Calculated properties

DFT-r2SCAN run on W_Al at the Σ7 (321)[-111] STGB in CsCl-type RuAl, solute coverage 3.0 atoms/nm² (remark: the solute's site lies off the boundary plane) finished: shortest W-Ru contact = 2.54 Å, shortest W-Al contact = 2.92 Å, Bader charge on the tungsten solute = 0.87 e, additional expansion perpendicular to the boundary plane vs. the clean boundary = 0.09 Å